V₃OBr₆ (space group C2/m) was studied in r2SCAN+rVV10 (remark: or more), where its electron mass in the heaviest direction equals 50 mₑ and its hole mass in the heaviest direction equals 50 mₑ.
beta-zirconium nitride chloride was studied in a calculation of effective masses (r2SCAN on HSE06+D3's structure, without spin-orbit coupling) (remark: or more), where its electron mass in the heaviest direction equals 50 mₑ.
Within a calculation of effective masses (r2SCAN on HSE06+D3's structure, without spin-orbit coupling), Hf5Se2S13 (space group P21/m) (remark: or more) is found to have an electron mass in the heaviest direction of 50 mₑ.
Within r2SCAN meta-GGA, Y2Se3Br (space group C2/m) (remark: or more) is found to have an electron mass in the heaviest direction of 50 mₑ and a hole mass in the heaviest direction of 50 mₑ.
Within a calculation of effective masses (r2SCAN on HSE06's structure, without spin-orbit coupling), alpha-tungsten trioxide (space group P4/nmm) (remark: or more) is found to have an electron mass in the heaviest direction of 50 mₑ and a hole mass in the heaviest direction of 50 mₑ. In the lab, WO3 (P21/c) shows an electron mass of 0.9 m_e (298 K, approximate value).
Within a calculation of effective masses (r2SCAN on HSE06+D3's structure, without spin-orbit coupling), Cu₃Ge₄Te₂I₇ (space group P3m1) (remark: or more) is found to have an electron mass in the heaviest direction of 50 mₑ and a hole mass in the heaviest direction of 50 mₑ.
Within a calculation of effective masses (r2SCAN on HSE06's structure, without spin-orbit coupling), Mg₄ScPS₄ (space group Cmmm) (remark: or more) is found to have an electron mass in the heaviest direction of 50 mₑ.
Ca₂ZnN₂ (space group I4/mmm) was studied in r2SCAN meta-GGA (remark: or more), where its electron mass in the heaviest direction equals 50 mₑ.
Within r2SCAN meta-GGA, SrGa₂As₂O₇ (space group R32) (remark: or more) is found to have an electron mass in the heaviest direction of 50 mₑ.
Within r2SCAN+rVV10, NbVO₅ (space group Cmcm) (remark: or more) is found to have an electron mass in the heaviest direction of 50 mₑ and a hole mass in the heaviest direction of 50 mₑ.
LaIn₂I₅ (space group Amm2) was studied in a calculation of effective masses (r2SCAN on HSE06+D3's structure, without spin-orbit coupling) (remark: or more), where its electron mass in the heaviest direction equals 50 mₑ and its hole mass in the heaviest direction equals 50 mₑ.
Within a calculation of effective masses (r2SCAN on HSE06's structure, without spin-orbit coupling), BaSrTiO₄ (space group I4mm) (remark: or more) is found to have an electron mass in the heaviest direction of 50 mₑ.
Within r2SCAN meta-GGA, Lu₂O₂IBr (space group P4/nmm) (remark: or more) is found to have an electron mass in the heaviest direction of 50 mₑ and a hole mass in the heaviest direction of 50 mₑ.
Zn₅Zr₂Se₄Cl₁₀ (space group P2) was studied in a calculation of effective masses (r2SCAN on HSE06+D3's structure, without spin-orbit coupling) (remark: or more), where its electron mass in the heaviest direction equals 50 mₑ and its hole mass in the heaviest direction equals 50 mₑ.
Dion–Jacobson RbSr₂Ta₃O₁₀ was studied in a calculation of effective masses (r2SCAN on HSE06's structure, without spin-orbit coupling) (remark: or more), where its electron mass in the heaviest direction equals 50 mₑ and its hole mass in the heaviest direction equals 50 mₑ.
Within r2SCAN+rVV10, Lu₂CCl₂ (space group R3̄m) (remark: or more) is found to have an electron mass in the heaviest direction of 50 mₑ.
Within r2SCAN meta-GGA, Ti₂SnO₅ (space group Pmmn) (remark: or more) is found to have an electron mass in the heaviest direction of 50 mₑ.
Within r2SCAN+U+rVV10, MnBr2 (space group P-3m1) (remark: or more) is found to have an electron mass in the heaviest direction of 50 mₑ and a hole mass in the heaviest direction of 50 mₑ.
ScOBr (scandium oxybromide) (space group Pmmn) was studied in r2SCAN+D4 (remark: or more), where its electron mass in the heaviest direction equals 50 mₑ and its hole mass in the heaviest direction equals 50 mₑ.
SrHfN₂ (space group P4/nmm) was studied in r2SCAN meta-GGA (remark: or more), where its electron mass in the heaviest direction equals 50 mₑ.
TaO₂I (space group Cmcm) was studied in r2SCAN+D4 (remark: or more), where its electron mass in the heaviest direction equals 50 mₑ.
Within r2SCAN+D4, WMo₂Te₆ (space group P6̄m2) (remark: or more) is found to have an electron mass in the heaviest direction of 50 mₑ and a hole mass in the heaviest direction of 50 mₑ.
Within r2SCAN meta-GGA, MgMoTe₂Cl₂ (space group P3m1) (remark: or more) is found to have an electron mass in the heaviest direction of 50 mₑ and a hole mass in the heaviest direction of 50 mₑ.
Ruddlesden–Popper Li₂SrNb₂O₇ (space group I4/mmm) was studied in r2SCAN meta-GGA (remark: or more), where its electron mass in the heaviest direction equals 50 mₑ.